When LuCu2 (space group Imma) is calculated with r2SCAN with spin–orbit coupling (remark: not checked against measurements), the a-axis ρ₀λ figure of merit in the constant-mean-free-path approximation is 8.34 ×10⁻¹⁶ Ω m², the (ρ₀λ)_b, constant mean free path is 14.8 ×10⁻¹⁶ Ω m², the resistivity–mean free path product for transport along c, constant-λ approximation is 15.9 ×10⁻¹⁶ Ω m² and the (ρ₀λ)_avg, average over transport directions, constant mean free path is 12.0 ×10⁻¹⁶ Ω m².